## CuMoO4-III [P-1]
r2SCAN+U results
bulk modulus: 110 GPa
measured: bulk modulus = 68 GPa (γ, powder, third-order Birch-Murnaghan fit, B0' = 3.1, high-pressure XRD)

## CuInAl4S8 [R3m]
DFT (r2SCAN) results
bulk modulus: 92 GPa

## orthorhombic Al4Rh2Sc5 [Pbam, No. 55]
DFT (r2SCAN) results
bulk modulus: 96 GPa

## monoclinic Na3Ni2O6Sb [C2/m, No. 12]
r2SCAN+U results
bulk modulus: 119 GPa